First-principles data

According to HSE06, CsCrP2Se2S5 [C2] has a computed bandgap of 2.88 eV.

According to r²SCAN+rVV10, BaSnSb<sub>2</sub> [I4/mcm] has an unscreened plasma frequency of 1.54 eV, a root-mean-square Fermi velocity of 4.51 ×10⁵ m/s, a ρλ of 102 ×10⁻¹⁶ Ω m², a plasma frequency along the direction where it is lowest of 1.43 eV, a highest plasma frequency ω<sub>p</sub> in any direction of 1.75 eV and a figure of merit ρλ along the optimal transport axis of 85.8 ×10⁻¹⁶ Ω m².